Calculations on RbNCO (R3m) with PET-MAD-S 1.6 (machine-learned potential) yield a minimum optical phonon frequency ω_min at the Γ point (imaginary modes negative) of 106.1 cm⁻¹.
Calculations on LiFe2B2 (I4/mmm) with HSE06 yield a total magnetic moment per atom of 0.00 μB/atom.
Calculations on C6H4ClNO (P2_1, #4) ((100) biaxial strain, ε = -2%) with DD-r²SCANH yield a theoretical E_gap of 3.13 eV.
Calculations on the magnesium mercury zinc selenide MgHgZn3Se5 (Imm2, #44) with WC yield an average volume per atom of 24.3 Å3/atom.
With PBEsol, we obtain for ScBi2O4Cl (P4/mmm, #123) (remark: without LO-TO splitting) an ω_max(Γ) of 561 cm⁻¹.
With r²SCAN+D3(BJ), we obtain for Hf2ZrSe4Te2 (P-3m1, #164) a unit-cell edge length a of 3.830 Å, a c-axis lattice parameter of 19.20 Å, a density ρ of 6.942 g/cm³, a mean distance to the closest neighbouring atom of 2.719 Å, a smallest first-neighbour distance of selenium of 2.654 Å and a first-shell Se bond distance (max.) of 2.700 Å.
With PET-OMAD-S (machine-learned potential), we obtain for Zr4WN4 (I4/m) an average volume per atom of 12.4 Å3/atom.
With optB88-vdW, we obtain for CuPo (F-43m, #216) a bulk modulus of 46 GPa.
Calculations on TaAlCo3Ni intermetallic (R3m, #160) with EAM (force field) yield an average volume per atom of 13.1 Å3/atom.
When unstrained GeSb2Te4 (stable, layered, R-3m) is measured, the density is 6.467 g/cm³ (calculated from lattice parameters). Calculations on GeSb2Te4 (R3m, #160) (uniaxially strained by +1.2% along [11-20]) with rev-vdW-DF2 yield a unit-cell edge length a of 4.250 Å, a c-axis lattice parameter of 42.44 Å, a density ρ of 6.156 g/cm³, a mean distance to the closest neighbouring atom of 2.984 Å, a smallest first-neighbour distance of antimony of 3.005 Å and a first-shell Sb bond distance (max.) of 3.195 Å.
Calculations on NiAgCuAl (Pmmm) (+2% biaxial strain in the (001) plane) with PBEsol yield an average volume per atom of 13.2 Å3/atom.
Calculations on La2DyAg intermetallic (I4/mmm, #139) with HSE12 yield a theoretical E_gap of 0.00 eV.
With HSE06, we obtain for VMoGe3As (Cm) a theoretical E_gap of 0.00 eV.
Calculations on MgTlO6Br (P312) (on the lattice of MgTlO6I) with r2SCAN yield a single-crystal elastic constant C33 of 154.1 GPa, a single-crystal elastic constant C44 of 19.35 GPa, a Poisson's ratio (Voigt–Reuss–Hill average) of 0.332, a longitudinal sound speed in the polycrystalline material of 4.885 km s⁻¹, a S-wave velocity of the polycrystalline material of 2.452 km s⁻¹ and a Debye temperature derived from elastic moduli of 356.6 K.
With r2SCAN, we obtain for La2Ni2Au intermetallic (Cmmm, #65) a DOS near EF (about ±0.2 eV) of 0.760 states/eV per atom.
Calculations on LaRuZn4 intermetallic (F-43m, #216) with rev-vdW-DF2 (remark: doubtful: it includes the strain energy of another functional's geometry) yield a ΔEf of -0.17 eV per atom.
With BLYP, we obtain for the lanthanum ruthenium silicide LaRu2Si (Cmcm, #63) (remark: doubtful: it includes the strain energy of another functional's geometry) a ΔEf of -0.55 eV per atom.
With PET-OMAD-S (machine-learned potential), we obtain for Ge3Si4C3 (R3m) an average volume per atom of 14.8 Å3/atom.
Calculations on MnFe5CoNi intermetallic (Immm, #71) with MEAM (force field) yield an average volume per atom of 11.7 Å3/atom.
With HSE06, we obtain for the copper cadmium tin sulfide Cu4CdSnS6 (P2/m, #10) a DOS near EF (about ±0.4 eV) of 0.243 states/eV per atom.
With PBEsol, we obtain for Sr2PdAg intermetallic (P4/mmm, #123) an average volume per atom of 26.5 Å3/atom.
Calculations on ClBr (P2_1/c, #14) with r²SCAN+D3(BJ) yield a density ρ of 3.005 g/cm³, a mean distance to the closest neighbouring atom of 2.170 Å, a unit-cell edge length a of 9.174 Å, a b of 3.944 Å, a c-axis lattice parameter of 7.355 Å and an interaxial angle β in the conventional cell of 106.6 deg.
Calculations on Fe3CoMn2 intermetallic (C2/m, #12) ((001) biaxial strain, ε = -0.8%) with PBEsol (remark: doubtful) yield an average volume per atom of 10.2 Å3/atom.
With r2SCAN, we obtain for SrCa5Pt3Li3 intermetallic (Cm, #8) (0.5 GPa) a first-shell Li bond distance (max.) of 2.473 Å and a volumetric change of -2.133 %.